Calculated properties

Within r2SCAN+rVV10, the removal of one surface atom as InCl3(g) on initially clean bixbyite In2O3(111) after adsorption of 6.8 HCl/nm² (1.78 nm² surface cell) (remark: not checked against measurements; a rebuilt layer, which a real surface needn't reach; an upper bound) is found to have a removal energy at the easiest site found, with any ligands taken from the surface of 2.17 eV.
The removal of one surface atom as GeCl4(g) on Si0.5Ge0.5(100)-(2×1), with one H on each dimer atom, after adsorbing 3.3 HCl per nm² (1.23 nm² cell) was studied in r2SCAN+rVV10 (remark: not checked against measurements; a rebuilt layer, which a real surface needn't reach; an upper bound; one random arrangement of the alloy), where its removal energy at the easiest site found, with any ligands taken from the surface equals 4.25 eV.
The removal of one surface atom as CF4(g) on diamond(100)-(2×1), with one H on each dimer atom, after replacing 7.9 H per nm² by F (1.01 nm² cell) was studied in rev-vdW-DF2//r2SCAN+rVV10 (remark: not checked against measurements; an upper bound), where its removal energy at the easiest site found, with any ligands taken from the surface equals 8.44 eV.
The removal of one surface atom as TiF4(g) on reconstructed fluorinated rutile TiO2(110) bearing terminal and bridging F, with 3.5 O/nm² each substituted by 2 F (1.15 nm² surface cell) was studied in r2SCAN+rVV10 (remark: not checked against measurements; a rebuilt layer, which a real surface needn't reach; an upper bound; sensitive to the slab's thickness), where its removal energy at the easiest site found, with any ligands taken from the surface equals 3.69 eV.
Within rev-vdW-DF2//r2SCAN+rVV10, the removal of one surface atom as SrF2(g) on SrO-terminated, hydroxylated and reconstructed tetragonal SrTiO3(001) surface with two-Sr-bridging OH and lattice OH, after uptake of 6.6 HF per nm² (1.21 nm² surface cell) (remark: not checked against measurements; a rebuilt layer, which a real surface needn't reach; an upper bound) is found to have a removal energy at the easiest site found, with any ligands taken from the surface of 4.13 eV.
The removal of one surface atom as SiBr4(g) on rearranged bare (0001) surface of β-Si3N4 after bromine replaces 1.3 nitrogen atoms per square nanometer in a ratio of 3 Br to one N (1.50 nm² surface cell) was studied in HSE06//r2SCAN+rVV10 (remark: not checked against measurements; a rebuilt layer, which a real surface needn't reach; an upper bound), where its removal energy at the easiest site found, with any ligands taken from the surface equals 9.11 eV.
Within rev-vdW-DF2//r2SCAN+rVV10, the removal of one surface atom as AlCl3(g) on initially bare AlN(10-10), after adsorbing 6.5 Cl per nm² (0.93 nm² cell) (remark: not checked against measurements; a rebuilt layer, which a real surface needn't reach; an upper bound) is found to have a removal energy at the easiest site found, with any ligands taken from the surface of 5.90 eV.
The removal of one surface atom as SiI4(g) on initially clean Si(100)-p(2×2) with buckled dimers after adsorption of 5.1 I atoms per nm² (1.18 nm² surface cell) was studied in r2SCAN+rVV10 (remark: not checked against measurements; an upper bound), where its removal energy at the easiest site found, with any ligands taken from the surface equals 6.58 eV.
The removal of one surface atom as Ag(g) on O/Ag(111) with 13.9 O atoms nm⁻² adsorbed on the originally clean surface (0.86 nm² surface cell) was studied in r2SCAN+rVV10 (remark: not checked against measurements; a rebuilt layer, which a real surface needn't reach; an upper bound), where its removal energy at the easiest site found, with any ligands taken from the surface equals 3.56 eV.
Within r2SCAN+rVV10, the removal of one surface atom as SiCl(g) on initially bare 4H-SiC(11-20), after adsorbing 3.7 Cl per nm² (1.07 nm² cell) (remark: not checked against measurements; an upper bound) is found to have a removal energy at the easiest site found, with any ligands taken from the surface of 5.61 eV.
The removal of one surface atom as GaBr3(g) on GaN(10-10) terminated by one OH per top Ga and one H per top N, after OH→Br substitution of 6.1 per nm² (0.99 nm² surface cell) was studied in RPBE//r2SCAN+rVV10 (remark: not checked against measurements; an upper bound), where its removal energy at the easiest site found, with any ligands taken from the surface equals 2.36 eV.
The removal of one surface atom as H2O(g) on rearranged form of bare monoclinic ZrO2(001), after adsorbing 16.8 HF per nm² (1.07 nm² cell) was studied in HSE06//r2SCAN+rVV10 (remark: not checked against measurements; a rebuilt layer, which a real surface needn't reach; an upper bound), where its removal energy at the easiest site found, with any ligands taken from the surface equals 0.87 eV.
The removal of one surface atom as InF(g) on bare InP(110) following fluorine adsorption, 16.3 × 10¹⁴ cm⁻² F added (1.47 nm² surface cell) was studied in r2SCAN+rVV10 (remark: not checked against measurements; a rebuilt layer, which a real surface needn't reach; an upper bound), where its removal energy at the easiest site found, with any ligands taken from the surface equals 4.35 eV.
Within RPBE//r2SCAN+rVV10, the removal of one surface atom as CoCl3(g) on Cl/Co(0001) with 4.8 Cl atoms nm⁻² adsorbed on the originally clean surface (0.63 nm² surface cell) (remark: not checked against measurements; an upper bound) is found to have a removal energy at the easiest site found, with any ligands taken from the surface of 4.76 eV.
The removal of one surface atom as Ta(g) on O/Ta(110) with 1.1 O atoms nm⁻² adsorbed on the originally clean surface (0.92 nm² surface cell) was studied in r2SCAN+rVV10 (remark: not checked against measurements; an upper bound), where its removal energy at the easiest site found, with any ligands taken from the surface equals 9.41 eV.
The removal of one surface atom as Ru(g) on initially bare Ru(10-10), after adsorbing 4.4 N per nm² (0.92 nm² cell) was studied in r2SCAN+rVV10 (remark: not checked against measurements; an upper bound; r2SCAN+rVV10's magnetism here may be an artefact), where its removal energy at the easiest site found, with any ligands taken from the surface equals 7.87 eV.
Within rev-vdW-DF2//r2SCAN+rVV10, the removal of one surface atom as GeCl(g) on Ge(111)–Cl (one Cl per surface Ge) after uptake of 2.4 O per nm² (1.25 nm² surface cell) (remark: not checked against measurements; a rebuilt layer, which a real surface needn't reach; an upper bound) is found to have a removal energy at the easiest site found, with any ligands taken from the surface of 2.53 eV.
Within r2SCAN+rVV10, the removal of one surface atom as TiF4(g) on C54-type TiSi2(001), clean and reconstructed, after F adsorption at 15.3 nm⁻² (1.57 nm² surface cell) (remark: not checked against measurements; a rebuilt layer, which a real surface needn't reach; an upper bound) is found to have a removal energy at the easiest site found, with any ligands taken from the surface of 4.47 eV.
Within RPBE//r2SCAN+rVV10, the removal of one surface atom as ZrH(g) on bare ZrN(100) following hydrogen adsorption, 1.2 × 10¹⁴ cm⁻² H added (0.84 nm² surface cell) (remark: not checked against measurements; an upper bound) is found to have a removal energy at the easiest site found, with any ligands taken from the surface of 7.74 eV.
The removal of one surface atom as GaF(g) on bare GaAs(110) following fluorine adsorption, 5.9 × 10¹⁴ cm⁻² F added (1.35 nm² surface cell) was studied in RPBE//r2SCAN+rVV10 (remark: not checked against measurements; a rebuilt layer, which a real surface needn't reach; an upper bound), where its removal energy at the easiest site found, with any ligands taken from the surface equals 1.40 eV.
The removal of one surface atom as CuBr(g) on Br/Cu(111) with 18.2 Br atoms nm⁻² adsorbed on the originally clean surface (0.66 nm² surface cell) was studied in r2SCAN+rVV10 (remark: not checked against measurements; a lower structure may exist; a rebuilt layer, which a real surface needn't reach; an upper bound; r2SCAN+rVV10's magnetism here may be an artefact), where its removal energy at the easiest site found, with any ligands taken from the surface equals 2.31 eV.
The removal of one surface atom as NbF3(g) on F/Nb(110) with 9.8 F atoms nm⁻² adsorbed on the originally clean surface (0.92 nm² surface cell) was studied in rev-vdW-DF2//r2SCAN+rVV10 (remark: not checked against measurements; an upper bound), where its removal energy at the easiest site found, with any ligands taken from the surface equals 7.46 eV.
Within r2SCAN+rVV10, the removal of one surface atom as SiF4(g) on reconstructed alpha-cristobalite SiO2(101) slab with NH2, 4.9 NH2 per nm² swapped for F (1.63 nm² surface cell) (remark: not checked against measurements; a rebuilt layer, which a real surface needn't reach; an upper bound; the surface is metastable, as it has a lower form) is found to have a removal energy at the easiest site found, with any ligands taken from the surface of 7.99 eV.
Within rev-vdW-DF2//r2SCAN+rVV10, the removal of one surface atom as AlO(g) on initially bare RuAl(110), after adsorbing 12.0 O per nm² (1.00 nm² cell) (remark: not checked against measurements; a rebuilt layer, which a real surface needn't reach; an upper bound; r2SCAN+rVV10's magnetism here may be an artefact) is found to have a removal energy at the easiest site found, with any ligands taken from the surface of 6.26 eV.
Within r2SCAN+rVV10, the removal of one surface atom as NH3(g) on H-covered cubic TaN(100) at a coverage of 20.8 H atoms/nm², starting from the clean surface (0.77 nm² surface cell) (remark: not checked against measurements; a rebuilt layer, which a real surface needn't reach; an upper bound; r2SCAN+rVV10's magnetism here may be an artefact; the slab may be too thin; the starting surface has a lower form) is found to have a removal energy at the easiest site found, with any ligands taken from the surface of 4.73 eV.
The removal of one surface atom as AuCl(g) on Cl/Au(111) with 4.6 Cl atoms nm⁻² adsorbed on the originally clean surface (0.87 nm² surface cell) was studied in RPBE//r2SCAN+rVV10 (remark: not checked against measurements; an upper bound), where its removal energy at the easiest site found, with any ligands taken from the surface equals 1.54 eV.
The removal of one surface atom as SiS(g) on 8.2 S atoms nm⁻² on initially bare CoSi2(111) ending in a Si-Co-Si trilayer (1.10 nm² surface cell) was studied in RPBE//r2SCAN+rVV10 (remark: not checked against measurements; a rebuilt layer, which a real surface needn't reach; an upper bound), where its removal energy at the easiest site found, with any ligands taken from the surface equals 2.57 eV.
The removal of one surface atom as WO2Cl2(g) on HCl-dosed m-WO3(001), initially clean, at an uptake of 3.7 HCl nm⁻² (1.08 nm² surface cell) was studied in rev-vdW-DF2//r2SCAN+rVV10 (remark: not checked against measurements; an upper bound), where its removal energy at the easiest site found, with any ligands taken from the surface equals 3.47 eV.
Within RPBE//r2SCAN+rVV10, the removal of one surface atom as H2O(g) on initially pristine α-MoO3(010) with HCl adsorbed at 3.1 nm⁻² (1.29 nm² surface cell) (remark: not checked against measurements; a rebuilt layer, which a real surface needn't reach; an upper bound; the slab may be too thin) is found to have a removal energy at the easiest site found, with any ligands taken from the surface of 0.42 eV.
Within r2SCAN+rVV10, the removal of one surface atom as AlF3(g) on initially bare (0001) surface of α-Al2O3 after O → 2 F exchange at 7.3 O sites per nm² (1.37 nm² surface cell) (remark: not checked against measurements; a rebuilt layer, which a real surface needn't reach; an upper bound) is found to have a removal energy at the easiest site found, with any ligands taken from the surface of 3.04 eV.
Within r2SCAN+rVV10, the removal of one surface atom as HfF(g) on initially bare HfN(100), after adsorbing 2.5 F per nm² (0.81 nm² cell) (remark: not checked against measurements; an upper bound) is found to have a removal energy at the easiest site found, with any ligands taken from the surface of 7.96 eV.
Within r2SCAN+rVV10, the removal of one surface atom as RhBr3(g) on Br/Rh(100) with 10.5 Br atoms nm⁻² adsorbed on the originally clean surface (1.15 nm² surface cell) (remark: not checked against measurements; a rebuilt layer, which a real surface needn't reach; an upper bound; r2SCAN+rVV10's magnetism here may be an artefact) is found to have a removal energy at the easiest site found, with any ligands taken from the surface of 3.08 eV.